Computed values

compound  space group  system  theory  remark  result
Pb₄GaTaO₈  No. 65  -  DFT (PBEsol)  -  hole effective mass (harmonic mean over directions) 0.440 m₀
delafossite copper(I) gallium oxide  No. 166  -  DFT (PBEsol)  doubtful: two programs disagree under PBEsol  hole effective mass (harmonic mean over directions) 1.561 m₀
β-tridymite SiO2  P63/mmc  +3.6% shear strain between [1-100] and [0001]  DFT (r2SCAN)  doubtful  hole effective mass (harmonic mean over directions) 1.472 m₀
ZnAlNO  No. 26  -  DFT (LDA)  doubtful  hole effective mass (harmonic mean over directions) 0.964 m₀
YSiNO2  Imma  -  DFT (PBEsol)  -  hole effective mass (harmonic mean over directions) 0.587 m₀
Cs₂InCl₅  No. 123  +1% [100] uniaxial strain, lateral dimensions fixed  DFT (r2SCAN)  doubtful  hole effective mass (harmonic mean over directions) 1.825 m₀
C₆H₂₂Br₄N₂Sn  No. 2  P = 4 GPa  vdW-DF-cx  -  hole effective mass (harmonic mean over directions) 2.093 m₀
Lu₂CN₂O₂  No. 164  -  DFT (PBEsol)  -  hole effective mass (harmonic mean over directions) 2.067 m₀
Li2CdGeSe3Te  Cm  -  TASK  doubtful  hole effective mass (harmonic mean over directions) 0.999 m₀
PbZn₃S₂Se₂  No. 35  -  DFT (PBEsol)  -  hole effective mass (harmonic mean over directions) 0.720 m₀; arithmetic mean of the Voigt and Reuss shear moduli 14.01 GPa; Hill Young's modulus E_H 38.32 GPa; Hill-averaged Poisson ratio 0.367; polycrystalline longitudinal elastic wave velocity v_l 3.452 km/s
Mo₂Se₃Te  No. 160  -  r2SCAN+rVV10  -  hole effective mass (harmonic mean over directions) 1.164 m₀; arithmetic mean of the Voigt and Reuss shear moduli 32.24 GPa; Hill Young's modulus E_H 78.73 GPa; single-crystal elastic constant C11 170.3 GPa; single-crystal elastic constant C12 41.78 GPa
Sr3Sc2O6  I4/mmm  +4.5% shear strain between [100] and [001]  optB88-vdW  -  hole effective mass (harmonic mean over directions) 1.303 m₀; total energy per atom referenced to zero strain 4.538 meV per atom; shear component of the stress tensor 2.187 GPa
chalcopyrite lithium indium ditelluride  No. 122  -  GLLB-SC  -  hole effective mass (harmonic mean over directions) 0.477 m₀
CdMgO2  I-42d  -  LDA+U  -  hole effective mass (harmonic mean over directions) 0.820 m₀
C₁₆H₁₄IN₃S₂  No. 1  P = 3 GPa  r2SCAN+D3(BJ)-ATM  -  hole effective mass (harmonic mean over directions) 7.087 m₀
C₅H₇N₁₁O₆  No. 2  P = 0.5 GPa  r2SCAN+D3(BJ)  doubtful  hole effective mass (harmonic mean over directions) 4.357 m₀